Calculated properties

[r2SCAN] Zr3AsSe2 (space group P-6m2, #187) (remark: the magnetic order is undecided): total magnetic moment per atom = 0.12 Bohr magnetons per atom
[r2SCAN] GdTaO3 (space group Ima2, #46): total magnetic moment per atom = 0.00 Bohr magnetons per atom